{"compound": "bismuth arsenide (BiAs)", "system": "slab cut parallel to the (100) plane, approximately 11 Å thick, with Sb on the outermost As sites", "method": "GGA-PBE", "remark": "doubtful", "density of states within about 0.2 eV of the Fermi level [states/eV per atom]": 0.114}
{"compound": "corundum-type Ti2O3", "space_group": "R-3c", "system": "(0001) surface, 9.3 Å film", "method": "GGA-PBE", "remark": "doubtful: it includes the strain energy of another functional's geometry", "surface energy [J/m2]": 1.6}
{"compound": "Ag", "space_group": "Fm-3m", "system": "(111) surface, 12.0 Å film", "method": "SCC-DFTB (tight binding)", "surface energy [J/m2]": 1.1, "expt.": "Ag (Fm-3m): mean surface energy = 1.12 J/m² (polycrystal)"}
{"compound": "Sn2CuAu", "system": "slab cut parallel to the (010) plane, approximately 11 Å in thickness, {0001}-oriented with respect to the parent hexagonal axes", "method": "r2SCAN meta-GGA", "calculated band gap [eV]": 0.0}